First-principles data

1. adlayer of OH on Al/Cu-terminated θ-CuAl2(101), supercell area of 1.41 nm²: optB88-vdW//rev-vdW-DF2 (remark: not checked against measurements) mean energy of formation per adsorbate from H2O(g) and H2(g) at 0.7 per nm² -1.27 eV